LaAlSeS (space group Pm), +1.6% biaxial strain in the (001) plane by HISS → lowest optical phonon at the zone centre (negative if imaginary) 122.9 cm⁻¹
Al2GaN3 (space group P3m1, #156), under biaxial strain of +1% in the (0001) plane by GGA-PBEsol → lowest optical phonon at the zone centre (negative if imaginary) 146.6 cm⁻¹, mean lattice thermal conductivity at 300 K 117.1 W/(m K), lattice thermal conductivity across the c axis at 300 K 140.5 W/(m K), lattice thermal conductivity along the c axis at 300 K 70.21 W/(m K), mean lattice thermal conductivity at 300 K with a single isotope of each element 123.2 W/(m K)
SnRbAs (space group R3m, #160) by WC → energy of formation -0.43 eV per atom
NaBiHf2O6 (space group Imm2) by evGW0@PBEsol → calculated smallest direct gap 4.683 eV
AlCoSi (space group P2_1/m, #11), under 3 GPa pressure by r²SCAN (remark: without LO-TO splitting) → top optical phonon 473 cm⁻¹
Ga3Co2Mn (space group P4/mmm, #123), under biaxial strain of -2.4% in the (110) plane by LDA → calculated band gap 0.00 eV
Ti2HfVGe2 (space group P-4m2) by r²SCAN → density of states within about 0.2 eV of the Fermi level 0.795 states/eV per atom
RhAl2 (space group Pmmm, #47), same cell size and shape as Al2Cu by BEEF-vdW (remark: doubtful: it relaxed to a cell whose proportions differ from the given one's by over 8%) → density of states within about 0.2 eV of the Fermi level 0.348 states/eV per atom